Computed values

crystal, space group, case, method, result, measured
Rh6Sn3B2Bi2, P-62m, -, r2SCAN meta-GGA, mass density 10.70 g/cc; ΔE vs. competing phases 34 meV per atom; cohesive energy (E_coh) 4.92 eV per atom; DOS at the Fermi level 0.40 per eV per atom, -
tetragonal calcium titanate, -, -, r2SCAN meta-GGA, mass density 4.04 g/cc; ΔE vs. competing phases 18 meV per atom; cohesive energy (E_coh) 6.49 eV per atom, "CaTiO3 (perovskite, Pnma): density = 4 g/cm³ (specific gravity)"
Ca2Bi10O17, P1, -, r2SCAN+rVV10, mass density 8.38 g/cc; ΔE vs. competing phases 38 meV per atom; cohesive energy (E_coh) 4.29 eV per atom, -
MoTa7, #65, -, r2SCAN+rVV10, mass density 16.12 g/cc; ΔE vs. competing phases 15 meV per atom; cohesive energy (E_coh) 8.10 eV per atom; DOS at the Fermi level 1.09 per eV per atom, -
Pb4Tm10C3, #139, -, r2SCAN meta-GGA, mass density 10.67 g/cc; ΔE vs. competing phases 0 meV per atom; DOS at the Fermi level 0.36 per eV per atom, -
GeTe, Pnma, -, r2SCAN+D4, mass density 5.79 g/cc; ΔE vs. competing phases 47 meV per atom, GeTe (R3m): density = 6.14 g/cm³
CdI2-type SiS2, P-3m1, -, r2SCAN+rVV10, mass density 2.79 g/cc; ΔE vs. competing phases 98 meV per atom; cohesive energy (E_coh) 4.31 eV per atom, "SiS2 (Ibam): cohesive energy = 4.21 eV per atom (heats of formation); SiS2 (orthorhombic, Ibam): density = 2.04 g/cm³"
Sc3Ga5O12, Pm, -, r2SCAN meta-GGA, mass density 4.89 g/cc; ΔE vs. competing phases 10 meV per atom; cohesive energy (E_coh) 5.76 eV per atom, -
BaKBAs2O8, #9, -, r2SCAN meta-GGA, mass density 3.82 g/cc; ΔE vs. competing phases -14 meV per atom; cohesive energy (E_coh) 5.02 eV per atom, -
Sr5Bi3N, P63/mcm, -, r2SCAN+rVV10, mass density 6.22 g/cc; ΔE vs. competing phases 64 meV per atom; cohesive energy (E_coh) 3.48 eV per atom; DOS at the Fermi level 0.36 per eV per atom, -
VZrO4, #12, -, r2SCAN+U, mass density 4.34 g/cc; ΔE vs. competing phases 56 meV per atom, -
Y3Ge5, Fdd2, -, r2SCAN meta-GGA, mass density 6.08 g/cc; ΔE vs. competing phases 0 meV per atom; cohesive energy (E_coh) 4.75 eV per atom; DOS at the Fermi level 0.35 per eV per atom, -
NdNiRu, Imma, -, r2SCAN meta-GGA, mass density 9.76 g/cc; ΔE vs. competing phases -7 meV per atom; DOS at the Fermi level 0.75 per eV per atom, -
Pt2B, #194, -, r2SCAN meta-GGA, mass density 17.33 g/cc; ΔE vs. competing phases 93 meV per atom; cohesive energy (E_coh) 6.02 eV per atom; DOS at the Fermi level 0.60 per eV per atom, -
dolomite-type MgCd(CO3)2, R-3, -, r2SCAN+rVV10, mass density 4.19 g/cc; ΔE vs. competing phases -7 meV per atom; cohesive energy (E_coh) 5.48 eV per atom, -
Ba2Ti6O13, C2/m, -, r2SCAN+U, mass density 4.74 g/cc; ΔE vs. competing phases -5 meV per atom, -
Zn3NaRbO4, #8, -, r2SCAN meta-GGA, mass density 4.97 g/cc; ΔE vs. competing phases 8 meV per atom; cohesive energy (E_coh) 3.53 eV per atom, -
V4Cu2CaBa4F28, #5, -, r2SCAN+U, mass density 4.39 g/cc; ΔE vs. competing phases 23 meV per atom, -
hafnium monochloride, #166, -, r2SCAN+D4, mass density 8.04 g/cc; ΔE vs. competing phases -132 meV per atom; DOS at the Fermi level 0.17 per eV per atom, -
stannite-type CdCu2SiTe4, -, -, r2SCAN meta-GGA, mass density 5.77 g/cc; ΔE vs. competing phases 10 meV per atom; cohesive energy (E_coh) 3.06 eV per atom, "density = 5.8811 g/cm³ (tetragonal, calculated from X-ray cell)"
Fe13Re3, #38, -, r2SCAN meta-GGA, mass density 10.91 g/cc; ΔE vs. competing phases 50 meV per atom; cohesive energy (E_coh) 5.15 eV per atom; DOS at the Fermi level 0.50 per eV per atom, -
RaAlBO3F2, #190, -, r2SCAN meta-GGA, mass density 5.68 g/cc; ΔE vs. competing phases -31 meV per atom; cohesive energy (E_coh) 6.12 eV per atom, -
WBSe, #166, -, r2SCAN+rVV10, mass density 10.56 g/cc; ΔE vs. competing phases 168 meV per atom; cohesive energy (E_coh) 6.12 eV per atom; DOS at the Fermi level 0.29 per eV per atom, -
ZrCuRbS3, #63, nonmagnetic calculation, r2SCAN meta-GGA, mass density 4.09 g/cc; cohesive energy (E_coh) 4.68 eV per atom, -